Simulation summary

monoclinic AuCu₂Na₃C₆ in C2/m, no. 12
functional: optB88-vdW
ΔHf: 0.26 eV atom⁻¹

triclinic V₂O₂IBr₃ in P1, no. 1
functional: rVV10
ΔHf: -1.62 eV atom⁻¹

rhombohedral HfSi₃C₄ in R3m, no. 160
functional: optB88-vdW
remark: doubtful: it includes the strain energy of another functional's geometry
ΔHf: -0.20 eV atom⁻¹

monoclinic LiNa₂O₃ in Cm, no. 8
functional: r²SCAN+D3(BJ)
remark: doubtful: it includes the strain energy of another functional's geometry
ΔHf: -1.28 eV atom⁻¹

rhombohedral MgSiO₃ in R32, no. 155
functional: GGA-PBEsol
ΔHf: -2.77 eV atom⁻¹
measured: MgSiO3 (I): formation enthalpy = -1548.9 kJ/mol (298.15 K, HF solution calorimetry)

hexagonal AgCaSb in P6₃mc, no. 186
functional: r²SCAN
ΔHf: -0.80 eV atom⁻¹

hexagonal TlKGe in P-6m2, no. 187
functional: r²SCAN
ΔHf: -0.08 eV atom⁻¹

orthorhombic PtCoSi₂ in Pmc2₁, no. 26
functional: r²SCAN+rVV10
ΔHf: -0.60 eV atom⁻¹

L12 Pd₃Mn
functional: LDA
remark: doubtful: it includes the strain energy of another functional's geometry
ΔHf: -0.07 eV atom⁻¹

trigonal PbHf₂Ba₃O₉ in P-3m1, no. 164
functional: LDA
ΔHf: -3.16 eV atom⁻¹

AgPbCl3 in Pm
functional: optB86b-vdW
ΔHf: -0.96 eV atom⁻¹

orthorhombic GaZn₃Mn₄Si₄ in Amm2, no. 38
functional: PET-OMat-S (machine-learned potential)
ΔHf: -0.15 eV atom⁻¹